Calculations on the etch step (*O)3SiF + HF(g) → (*O)2SiF2 + *OH (HF breaking the Si-O back bond) on amorphous SiO2 slab with an areal density of 4.1 OH per nm² (at a site where one Si atom starts bonded to F at 1.58, O at 1.60, O at 1.61, O at 1.63 Å, 1.45 nm² cell) with rev-vdW-DF2//r2SCAN+rVV10 (remark: not checked against measurements; one patch of a glass that a learned potential made; one site of one small amorphous model; the reference surface relaxed to a lower form; the surface is metastable, as it has a lower form) yield a reactant adsorption energy before reaction (negative means binding) of -0.43 eV and a reaction energy from the separated reactants to the product of -1.30 eV.
With rev-vdW-DF2//r2SCAN+rVV10, we obtain for the reaction Si3H8(g) + H* → Si2H5* + SiH4(g) (exchange with a surface group; the molecule's Si atom gives one of its own H atoms to the leaving group, and takes the surface's) at a surface Si atom on Si(111) covered with adsorbed hydrogen (1.15 nm² cell) (remark: not checked against measurements) an E_ads before reaction (negative = bound) of -0.35 eV, a reaction energy from separated reactants to separated products of -0.43 eV, a reaction energy from isolated reactants to adsorbed products (before desorption) of -0.63 eV and an energy cost of releasing the product molecule from the surface into the gas phase of 0.20 eV.